Relaxed structures from a DFT study of SiHCl3 adsorbed on Si-terminated NbSi2(10-12) precovered with 16.3 F per nm²

They can include metastable forms and reference structures, such as a clean host or a free molecule. Learned potentials proposed many of the starting structures, and made any amorphous part.

A slab (Cl3F25HNb27Si61), relaxed in rev-vdW-DF2 with the first 45 atoms held:
117
Lattice="14.3393 0 0 -4.658 10.7008 0 0 0 27.5" pbc="T T F"
Si 10.837 1.617 6
Si 6.56 2.243 6.037
Si -0.275 5.184 6
Si 9.787 5.81 6.037
Si 2.952 8.751 6
Si -1.325 9.377 6.037
Si 13.782 0.504 6.487
Si 2.67 4.071 6.487
Si 5.897 7.638 6.487
Nb 8.364 0.541 6.881
Si 4.105 1.081 6.863
Nb 11.592 4.108 6.881
Si 7.332 4.648 6.863
Nb 0.479 7.674 6.881
Si 10.559 8.215 6.863
Nb 0.284 2.986 7.313
Nb 3.511 6.553 7.313
Nb 6.738 10.12 7.313
Nb 1.702 0.082 7.744
Nb 4.929 3.648 7.744
Nb 8.156 7.215 7.744
Si 9.119 3.031 7.763
Si -1.993 6.598 7.763
Si 1.234 10.165 7.763
Si 12.238 1.901 8.138
Si 1.126 5.468 8.138
Si 4.353 9.035 8.138
Si 6.803 2.023 8.588
Si 2.526 2.649 8.626
Si 10.03 5.59 8.588
Si 5.753 6.216 8.626
Si -1.082 9.157 8.588
Si 8.981 9.783 8.626
Si 9.748 0.911 9.076
Si -1.364 4.478 9.076
Si 1.863 8.045 9.076
Nb 4.331 0.947 9.47
Si 0.071 1.487 9.451
Nb 7.558 4.514 9.47
Si 3.298 5.054 9.451
Nb 10.785 8.081 9.47
Si 6.525 8.621 9.451
Nb 10.589 3.393 9.901
Nb -0.523 6.96 9.901
Nb 2.704 10.526 9.901
Nb 11.982 0.509 10.267
Si 5.114 3.392 10.347
Nb 0.893 4.067 10.34
Si 8.32 6.988 10.348
Nb 4.095 7.609 10.365
Si -2.779 10.569 10.415
Si 11.396 5.88 10.707
Si 8.188 2.309 10.773
Si 0.308 9.44 10.775
Si 1.676 6.5 11.037
Si 12.866 3.107 11.188
Si 5.995 6.01 11.191
Si 9.222 9.611 11.166
Si 4.95 10.169 11.218
Si 2.77 2.396 11.255
Si 8.948 4.932 11.65
Si 5.755 1.333 11.704
Si -2.144 8.466 11.666
Nb 3.593 4.894 11.934
Nb 0.261 1.355 12.045
Nb 6.792 8.515 11.972
Si 10.346 1.819 12.074
Si -0.858 5.517 12.084
Si 2.396 9.269 12.126
Nb 6.689 3.824 12.449
Nb 9.859 7.406 12.397
Nb 3.502 0.23 12.554
Si 12.322 0.046 12.816
Nb 11.135 4.437 12.829
Nb 8.004 0.818 12.945
Nb 0.08 7.921 12.879
Si 1.158 4.499 13.024
Si 2.785 7.149 12.982
Si 12.334 2.225 13.568
F 4.536 3.795 13.616
F 7.764 7.297 13.563
F 0.632 2.999 13.674
F 5.458 8.408 13.725
F 9.804 8.947 14.127
Si -3.961 10.548 14.12
Si 3.958 2.212 14.243
Si 7.114 5.755 14.198
Si 4.598 9.696 14.424
Si -2.9 6.721 14.506
F -2.388 10.098 14.465
Si 8.154 3.217 14.591
F 9.709 3.875 14.576
F -1.392 7.475 14.556
Si 0.371 10.354 14.645
F 6.576 0.274 14.73
Si 1.816 5.913 14.777
F 8.753 1.674 14.894
F 11.973 5.175 14.87
F 5.779 6.209 14.949
F 0.812 8.748 14.863
F 2.717 2.718 15.124
F 12.497 2.3 15.171
F 5.164 2.299 15.32
F 8.234 5.865 15.356
F 3.673 8.813 15.409
F 5.75 10.261 15.39
F 0.216 0.316 15.566
F 3.085 5.436 15.624
F 0.754 6.29 15.916
F 10.871 7.191 15.916
F 7.615 3.459 16.074
F -0.207 10.572 16.12
H 0.305 3.424 16.402
Si 0 3.542 17.842
Cl -1.594 4.799 18.096
Cl -0.457 1.704 18.598
Cl 1.636 4.298 18.802

A slab (Cl3F25HNb27Si61), relaxed in rev-vdW-DF2 with the first 45 atoms held:
117
Lattice="14.3393 0 0 -4.658 10.7008 0 0 0 27.5" pbc="T T F"
Si 10.837 1.617 6
Si 6.56 2.243 6.037
Si -0.275 5.184 6
Si 9.787 5.81 6.037
Si 2.952 8.751 6
Si -1.325 9.377 6.037
Si 13.782 0.504 6.487
Si 2.67 4.071 6.487
Si 5.897 7.638 6.487
Nb 8.364 0.541 6.881
Si 4.105 1.081 6.863
Nb 11.592 4.108 6.881
Si 7.332 4.648 6.863
Nb 0.479 7.674 6.881
Si 10.559 8.215 6.863
Nb 0.284 2.986 7.313
Nb 3.511 6.553 7.313
Nb 6.738 10.12 7.313
Nb 1.702 0.082 7.744
Nb 4.929 3.648 7.744
Nb 8.156 7.215 7.744
Si 9.119 3.031 7.763
Si -1.993 6.598 7.763
Si 1.234 10.165 7.763
Si 12.238 1.901 8.138
Si 1.126 5.468 8.138
Si 4.353 9.035 8.138
Si 6.803 2.023 8.588
Si 2.526 2.649 8.626
Si 10.03 5.59 8.588
Si 5.753 6.216 8.626
Si -1.082 9.157 8.588
Si 8.981 9.783 8.626
Si 9.748 0.911 9.076
Si -1.364 4.478 9.076
Si 1.863 8.045 9.076
Nb 4.331 0.947 9.47
Si 0.071 1.487 9.451
Nb 7.558 4.514 9.47
Si 3.298 5.054 9.451
Nb 10.785 8.081 9.47
Si 6.525 8.621 9.451
Nb 10.589 3.393 9.901
Nb -0.523 6.96 9.901
Nb 2.704 10.526 9.901
Nb 11.983 0.509 10.267
Si 5.114 3.392 10.345
Nb 0.892 4.067 10.339
Si 8.32 6.989 10.347
Nb 4.096 7.609 10.365
Si -2.778 10.569 10.415
Si 11.397 5.88 10.707
Si 8.19 2.308 10.769
Si 0.307 9.44 10.777
Si 1.676 6.501 11.038
Si 12.866 3.107 11.19
Si 5.997 6.012 11.19
Si 9.222 9.612 11.167
Si 4.95 10.169 11.216
Si 2.77 2.398 11.256
Si 8.949 4.932 11.649
Si 5.753 1.332 11.702
Si -2.145 8.467 11.666
Nb 3.595 4.896 11.935
Nb 0.262 1.354 12.044
Nb 6.793 8.516 11.972
Si 10.35 1.821 12.075
Si -0.856 5.517 12.087
Si 2.397 9.265 12.126
Nb 6.689 3.822 12.444
Nb 9.858 7.406 12.396
Nb 3.501 0.231 12.556
Si 12.317 0.053 12.817
Nb 11.135 4.438 12.831
Nb 8.002 0.819 12.939
Nb 0.08 7.921 12.88
Si 1.164 4.489 13.021
Si 2.779 7.144 12.989
Si 12.349 2.234 13.57
F 4.545 3.798 13.615
F 7.765 7.297 13.564
F 0.638 2.992 13.673
F 5.463 8.412 13.729
F 9.802 8.945 14.124
Si -3.966 10.548 14.125
Si 3.959 2.218 14.246
Si 7.113 5.75 14.182
Si 4.6 9.705 14.411
Si -2.905 6.723 14.507
F -2.392 10.103 14.468
Si 8.156 3.214 14.586
F 9.713 3.87 14.572
F -1.399 7.483 14.555
Si 0.37 10.354 14.646
F 6.576 0.275 14.728
Si 1.784 5.909 14.781
F 8.757 1.669 14.883
F 11.968 5.182 14.885
F 5.768 6.201 14.92
F 0.812 8.748 14.87
F 2.722 2.74 15.122
F 12.551 2.33 15.164
F 5.164 2.301 15.324
F 8.231 5.845 15.343
F 3.679 8.831 15.41
F 5.747 10.292 15.37
F 0.206 0.304 15.574
F 3.061 5.472 15.644
F 0.704 6.248 15.914
F 10.862 7.201 15.913
F 7.625 3.442 16.073
F -0.204 10.574 16.122
Cl 7.043 8.048 17.564
H 4.208 7.475 17.686
Cl 5.7 5.043 18.168
Si 5.442 7.058 18.377
Cl 5.31 7.527 20.361

A slab (Cl3F25HNb27Si61), relaxed in rev-vdW-DF2 with the first 45 atoms held:
117
Lattice="14.3393 0 0 -4.658 10.7008 0 0 0 27.5" pbc="T T F"
Si 10.837 1.617 6
Si 6.56 2.243 6.037
Si -0.275 5.184 6
Si 9.787 5.81 6.037
Si 2.952 8.751 6
Si -1.325 9.377 6.037
Si 13.782 0.504 6.487
Si 2.67 4.071 6.487
Si 5.897 7.638 6.487
Nb 8.364 0.541 6.881
Si 4.105 1.081 6.863
Nb 11.592 4.108 6.881
Si 7.332 4.648 6.863
Nb 0.479 7.674 6.881
Si 10.559 8.215 6.863
Nb 0.284 2.986 7.313
Nb 3.511 6.553 7.313
Nb 6.738 10.12 7.313
Nb 1.702 0.082 7.744
Nb 4.929 3.648 7.744
Nb 8.156 7.215 7.744
Si 9.119 3.031 7.763
Si -1.993 6.598 7.763
Si 1.234 10.165 7.763
Si 12.238 1.901 8.138
Si 1.126 5.468 8.138
Si 4.353 9.035 8.138
Si 6.803 2.023 8.588
Si 2.526 2.649 8.626
Si 10.03 5.59 8.588
Si 5.753 6.216 8.626
Si -1.082 9.157 8.588
Si 8.981 9.783 8.626
Si 9.748 0.911 9.076
Si -1.364 4.478 9.076
Si 1.863 8.045 9.076
Nb 4.331 0.947 9.47
Si 0.071 1.487 9.451
Nb 7.558 4.514 9.47
Si 3.298 5.054 9.451
Nb 10.785 8.081 9.47
Si 6.525 8.621 9.451
Nb 10.589 3.393 9.901
Nb -0.523 6.96 9.901
Nb 2.704 10.526 9.901
Nb 11.982 0.509 10.268
Si 5.114 3.393 10.346
Nb 0.892 4.066 10.339
Si 8.32 6.989 10.347
Nb 4.095 7.61 10.365
Si -2.778 10.568 10.414
Si 11.397 5.879 10.707
Si 8.189 2.31 10.772
Si 0.308 9.44 10.776
Si 1.677 6.501 11.037
Si 12.866 3.105 11.189
Si 5.996 6.013 11.191
Si 9.221 9.613 11.167
Si 4.95 10.17 11.218
Si 2.771 2.398 11.256
Si 5.753 1.334 11.702
Si 8.949 4.933 11.65
Si -2.144 8.466 11.665
Nb 3.595 4.896 11.935
Nb 0.264 1.355 12.042
Nb 6.792 8.517 11.972
Si 10.348 1.819 12.077
Si -0.856 5.514 12.084
Si 2.397 9.265 12.125
Nb 6.688 3.826 12.447
Nb 9.858 7.407 12.394
Nb 3.501 0.23 12.555
Si 12.322 0.049 12.82
Nb 11.135 4.434 12.829
Nb 7.999 0.818 12.941
Nb 0.081 7.92 12.878
Si 1.162 4.488 13.02
Si 2.779 7.144 12.988
Si 12.347 2.229 13.569
F 4.542 3.797 13.616
F 7.766 7.303 13.564
F 0.636 2.991 13.673
F 5.46 8.41 13.731
F 9.807 8.95 14.126
Si -3.956 10.55 14.121
Si 3.958 2.215 14.242
Si 7.124 5.755 14.192
Si 4.586 9.696 14.412
Si -2.895 6.716 14.489
F -1.391 7.475 14.549
F -2.385 10.095 14.467
Si 8.153 3.217 14.591
F 9.717 3.856 14.574
Si 0.366 10.35 14.647
F 6.572 0.27 14.729
Si 1.787 5.906 14.78
F 8.737 1.668 14.895
F 11.974 5.176 14.879
F 0.808 8.744 14.869
F 5.804 6.211 14.968
F 2.72 2.732 15.12
F 12.543 2.326 15.165
F 5.164 2.297 15.32
F 8.268 5.846 15.328
F 3.673 8.816 15.411
F 5.731 10.29 15.372
F 0.228 0.335 15.562
F 3.064 5.459 15.634
F 0.708 6.242 15.915
F 10.868 7.194 15.893
F 7.62 3.463 16.078
F -0.209 10.569 16.123
Cl 7.842 8.735 17.075
Cl -3.497 9.206 18.474
Cl 9.337 6.216 18.691
Si 9.05 8.238 18.653
H 8.393 8.661 19.904
